According to r2SCAN + spin-orbit coupling, BaIrIn₄ (Pmma, No. 51) (relaxed using the r2SCAN functional, b the shortest axis and a the longest) has a ρ₀λ product along a (constant mean free path approximation) of 37.1 ×10⁻¹⁶ Ω m², a (ρ₀λ)_b, constant mean free path of 21.1 ×10⁻¹⁶ Ω m², a resistivity–mean free path product for transport along c, constant-λ approximation of 40.6 ×10⁻¹⁶ Ω m² and a ρλ product (constant mean free path, from the direction-averaged conductivity) of 30.3 ×10⁻¹⁶ Ω m².
According to GGA-PBEsol, Mo₂CoB₂ (Immm, No. 71) (relaxed using the r2SCAN functional, a the shortest axis and c the longest) has a ρ₀λ product along a (constant mean free path approximation) of 10.5 ×10⁻¹⁶ Ω m², a (ρ₀λ)_b, constant mean free path of 8.87 ×10⁻¹⁶ Ω m², a resistivity–mean free path product for transport along c, constant-λ approximation of 14.0 ×10⁻¹⁶ Ω m² and a ρλ product (constant mean free path, from the direction-averaged conductivity) of 10.7 ×10⁻¹⁶ Ω m².
According to r2SCAN + spin-orbit coupling, Ba2BiSb2 (Immm) (r2SCAN structure, axes a < b < c) (remark: without dispersion, so weakly bound layers or chains may lie too far apart) has a ρ₀λ product along a (constant mean free path approximation) of 41.5 ×10⁻¹⁶ Ω m², a (ρ₀λ)_b, constant mean free path of 14.5 ×10⁻¹⁶ Ω m², a resistivity–mean free path product for transport along c, constant-λ approximation of 259 ×10⁻¹⁶ Ω m² and a ρλ product (constant mean free path, from the direction-averaged conductivity) of 31.0 ×10⁻¹⁶ Ω m².
According to HSE, Chevrel phase LuMo₆S₈ (r2SCAN-relaxed structure) has a ρ₀λ product along a (constant mean free path approximation) of 111 ×10⁻¹⁶ Ω m², a resistivity–mean free path product for transport along c, constant-λ approximation of 22.1 ×10⁻¹⁶ Ω m² and a ρλ product (constant mean free path, from the direction-averaged conductivity) of 47.4 ×10⁻¹⁶ Ω m².
At the HSE level, YSn₂ (Cmcm, No. 63) (r2SCAN-relaxed structure, c < a < b) shows a ρ₀λ product along a (constant mean free path approximation) of 17.5 ×10⁻¹⁶ Ω m², a (ρ₀λ)_b, constant mean free path of 21.5 ×10⁻¹⁶ Ω m², a resistivity–mean free path product for transport along c, constant-λ approximation of 12.3 ×10⁻¹⁶ Ω m² and a ρλ product (constant mean free path, from the direction-averaged conductivity) of 16.2 ×10⁻¹⁶ Ω m².
According to GGA-PBEsol, Ba₃Cd₂As₄ (C2/m, No. 12) (relaxed using the r2SCAN functional, b the shortest axis and a the longest) (remark: without dispersion, so weakly bound layers or chains may lie too far apart; its Fermi surface is small, so slight doping could change this greatly; it has a gap, or nearly one, in some functional, so may be no metal) has a ρλ product (constant mean free path, from the direction-averaged conductivity) of 152 ×10⁻¹⁶ Ω m².
At the r2SCAN (VASP) level, B2 PdIn (remark: not checked against measurements) shows a ρλ at constant λ of 9.06 ×10⁻¹⁶ Ω m².
According to RPBE, Nb2SnC MAX phase (P63/mmc) (remark: not checked against measurements) has a ρ₀λ product along a (constant mean free path approximation) of 9.59 ×10⁻¹⁶ Ω m², a resistivity–mean free path product for transport along c, constant-λ approximation of 18.1 ×10⁻¹⁶ Ω m² and an orientation-averaged ρ₀λ figure of merit in the constant-mean-free-path approximation of 11.4 ×10⁻¹⁶ Ω m².
According to GGA-PBEsol, Ru (remark: not checked against measurements) has a ρ₀λ product along a (constant mean free path approximation) of 5.11 ×10⁻¹⁶ Ω m², a resistivity–mean free path product for transport along c, constant-λ approximation of 3.78 ×10⁻¹⁶ Ω m² and an orientation-averaged ρ₀λ figure of merit in the constant-mean-free-path approximation of 4.58 ×10⁻¹⁶ Ω m².
According to r²SCAN, half-Heusler MgNiBi (r2SCAN-relaxed structure) has a ρλ at constant λ of 11.2 ×10⁻¹⁶ Ω m².
According to HSE, Mg (Im3̄m, No. 229) (remark: not checked against measurements; the lattice has imaginary phonons at 295 K in one or more functionals) has a ρλ at constant λ of 8.66 ×10⁻¹⁶ Ω m².
At the r²SCAN level, LaCoAl₄ (Pmma, No. 51) (relaxed using the r2SCAN functional, b the shortest axis and a the longest) shows a ρ₀λ product along a (constant mean free path approximation) of 58.9 ×10⁻¹⁶ Ω m², a (ρ₀λ)_b, constant mean free path of 76.4 ×10⁻¹⁶ Ω m², a resistivity–mean free path product for transport along c, constant-λ approximation of 55.8 ×10⁻¹⁶ Ω m² and a ρλ product (constant mean free path, from the direction-averaged conductivity) of 62.5 ×10⁻¹⁶ Ω m².
At the RPBE level, TiB (Pnma, No. 62) (remark: not checked against measurements) shows a ρ₀λ product along a (constant mean free path approximation) of 18.1 ×10⁻¹⁶ Ω m², a (ρ₀λ)_b, constant mean free path of 6.12 ×10⁻¹⁶ Ω m², a resistivity–mean free path product for transport along c, constant-λ approximation of 15.8 ×10⁻¹⁶ Ω m² and an orientation-averaged ρ₀λ figure of merit in the constant-mean-free-path approximation of 10.6 ×10⁻¹⁶ Ω m².
According to TASK, body-centered cubic V (remark: not checked against measurements) has a ρλ at constant λ of 3.58 ×10⁻¹⁶ Ω m².
At the HSE level, La3Ir2 (R-3) (r2SCAN structure) (remark: the structure isn't fully relaxed) shows a ρ₀λ product along a (constant mean free path approximation) of 30.0 ×10⁻¹⁶ Ω m², a resistivity–mean free path product for transport along c, constant-λ approximation of 32.3 ×10⁻¹⁶ Ω m² and a ρλ product (constant mean free path, from the direction-averaged conductivity) of 30.7 ×10⁻¹⁶ Ω m².
According to r2SCAN + spin-orbit coupling, TaRhTe₄ (Pmn2₁, No. 31) (relaxed using the r2SCAN functional, a the shortest axis and c the longest) (remark: without dispersion, so weakly bound layers or chains may lie too far apart; its Fermi surface is small, so slight doping could change this greatly) has a ρ₀λ product along a (constant mean free path approximation) of 128 ×10⁻¹⁶ Ω m², a (ρ₀λ)_b, constant mean free path of 932 ×10⁻¹⁶ Ω m², a resistivity–mean free path product for transport along c, constant-λ approximation of 520 ×10⁻¹⁶ Ω m² and a ρλ product (constant mean free path, from the direction-averaged conductivity) of 277 ×10⁻¹⁶ Ω m².
At the r²SCAN level, C14 MgIr₂ (r2SCAN-relaxed structure) shows a ρ₀λ product along a (constant mean free path approximation) of 10.7 ×10⁻¹⁶ Ω m², a resistivity–mean free path product for transport along c, constant-λ approximation of 11.4 ×10⁻¹⁶ Ω m² and a ρλ product (constant mean free path, from the direction-averaged conductivity) of 10.9 ×10⁻¹⁶ Ω m².
According to GGA-PBEsol, AuCu3-type YIn₃ (r2SCAN-relaxed structure) has a ρλ at constant λ of 11.2 ×10⁻¹⁶ Ω m².
At the r2SCAN + spin-orbit coupling level, BaNi₂Si₂ (Cmcm, No. 63) (r²SCAN geometry, b < a < c setting) shows a ρ₀λ product along a (constant mean free path approximation) of 26.9 ×10⁻¹⁶ Ω m², a (ρ₀λ)_b, constant mean free path of 23.4 ×10⁻¹⁶ Ω m², a resistivity–mean free path product for transport along c, constant-λ approximation of 24.0 ×10⁻¹⁶ Ω m² and a ρλ product (constant mean free path, from the direction-averaged conductivity) of 24.7 ×10⁻¹⁶ Ω m².
At the r2SCAN + spin-orbit coupling level, CsCl-type PdCu (remark: not checked against measurements) shows a ρλ at constant λ of 10.0 ×10⁻¹⁶ Ω m².
At the r2SCAN + spin-orbit coupling level, beta-LiPb (remark: not checked against measurements; the phonons aren't converged; the lattice has imaginary phonons at 295 K in one or more functionals) shows a ρλ at constant λ of 10.4 ×10⁻¹⁶ Ω m².
According to LAK, La3Pt4Zn4 (Immm) (r2SCAN structure, axes a < b < c) has a ρ₀λ product along a (constant mean free path approximation) of 13.3 ×10⁻¹⁶ Ω m², a (ρ₀λ)_b, constant mean free path of 18.8 ×10⁻¹⁶ Ω m², a resistivity–mean free path product for transport along c, constant-λ approximation of 28.0 ×10⁻¹⁶ Ω m² and a ρλ product (constant mean free path, from the direction-averaged conductivity) of 18.3 ×10⁻¹⁶ Ω m².
According to HSE, Ta3Be2 (P4/mbm) (remark: not checked against measurements) has a ρ₀λ product along a (constant mean free path approximation) of 12.1 ×10⁻¹⁶ Ω m², a resistivity–mean free path product for transport along c, constant-λ approximation of 6.80 ×10⁻¹⁶ Ω m² and an orientation-averaged ρ₀λ figure of merit in the constant-mean-free-path approximation of 9.60 ×10⁻¹⁶ Ω m².
According to r²SCAN, CaNiGe (P4/nmm) (r2SCAN structure) has a ρ₀λ product along a (constant mean free path approximation) of 9.34 ×10⁻¹⁶ Ω m², a resistivity–mean free path product for transport along c, constant-λ approximation of 29.7 ×10⁻¹⁶ Ω m² and a ρλ product (constant mean free path, from the direction-averaged conductivity) of 12.1 ×10⁻¹⁶ Ω m².
According to HSE, ullmannite-type PdSbS (r2SCAN-relaxed structure) has a ρλ at constant λ of 38.7 ×10⁻¹⁶ Ω m².
According to LAK, CaIr₂Ge₂ (I4/mmm, No. 139) (r2SCAN-relaxed structure) has a ρ₀λ product along a (constant mean free path approximation) of 22.9 ×10⁻¹⁶ Ω m², a resistivity–mean free path product for transport along c, constant-λ approximation of 14.3 ×10⁻¹⁶ Ω m² and a ρλ product (constant mean free path, from the direction-averaged conductivity) of 19.1 ×10⁻¹⁶ Ω m².
According to LAK, NbIrSi (Pnma, No. 62) (r²SCAN geometry, b < a < c setting) has a ρ₀λ product along a (constant mean free path approximation) of 51.2 ×10⁻¹⁶ Ω m², a (ρ₀λ)_b, constant mean free path of 38.4 ×10⁻¹⁶ Ω m², a resistivity–mean free path product for transport along c, constant-λ approximation of 59.2 ×10⁻¹⁶ Ω m² and a ρλ product (constant mean free path, from the direction-averaged conductivity) of 48.0 ×10⁻¹⁶ Ω m².
According to GGA-PBEsol, ScCu₂Si₂ (I4/mmm, No. 139) (r2SCAN-relaxed structure) has a ρ₀λ product along a (constant mean free path approximation) of 18.2 ×10⁻¹⁶ Ω m², a resistivity–mean free path product for transport along c, constant-λ approximation of 18.2 ×10⁻¹⁶ Ω m² and a ρλ product (constant mean free path, from the direction-averaged conductivity) of 18.2 ×10⁻¹⁶ Ω m².
According to HSE, MoSi2-type Ti₂Zn (r2SCAN-relaxed structure) has a ρ₀λ product along a (constant mean free path approximation) of 10.5 ×10⁻¹⁶ Ω m², a resistivity–mean free path product for transport along c, constant-λ approximation of 16.7 ×10⁻¹⁶ Ω m² and a ρλ product (constant mean free path, from the direction-averaged conductivity) of 12.0 ×10⁻¹⁶ Ω m².
According to r²SCAN, Ti₆O (P3̄1m, No. 162) (r2SCAN-relaxed structure) has a ρ₀λ product along a (constant mean free path approximation) of 25.3 ×10⁻¹⁶ Ω m², a resistivity–mean free path product for transport along c, constant-λ approximation of 12.4 ×10⁻¹⁶ Ω m² and a ρλ product (constant mean free path, from the direction-averaged conductivity) of 18.8 ×10⁻¹⁶ Ω m².
At the r²SCAN level, Pt₂Ga (Pmma, No. 51) (relaxed using the r2SCAN functional, b the shortest axis and a the longest) shows a ρ₀λ product along a (constant mean free path approximation) of 59.4 ×10⁻¹⁶ Ω m², a (ρ₀λ)_b, constant mean free path of 40.8 ×10⁻¹⁶ Ω m², a resistivity–mean free path product for transport along c, constant-λ approximation of 80.9 ×10⁻¹⁶ Ω m² and a ρλ product (constant mean free path, from the direction-averaged conductivity) of 55.8 ×10⁻¹⁶ Ω m².
At the GGA-PBEsol level, BaNb₇O₉ (P4/mmm, No. 123) (r2SCAN-relaxed structure) shows a ρ₀λ product along a (constant mean free path approximation) of 17.3 ×10⁻¹⁶ Ω m², a resistivity–mean free path product for transport along c, constant-λ approximation of 56.9 ×10⁻¹⁶ Ω m² and a ρλ product (constant mean free path, from the direction-averaged conductivity) of 22.6 ×10⁻¹⁶ Ω m².